We ran HSE06 on CuIn$_2$LaSi in Imm2 and found that its lowest zone-center optical phonon frequency (negative if imaginary) is -34.57 1/cm.

When GaPSSe$_3$ in P1 is calculated with AM05, the lowest zone-center optical phonon frequency (negative if imaginary) is 53.82 1/cm.

When HfS$_3$SeSn in Cm is calculated with r²SCAN+D3(BJ), the lowest zone-center optical phonon frequency (negative if imaginary) is 21.94 1/cm.

When CuNbNi$_6$ in Cmmm (-2% biaxial strain in the (001) plane) is calculated with PET-OMAD-S (machine-learned potential), the lowest zone-center optical phonon frequency (negative if imaginary) is 119.7 1/cm.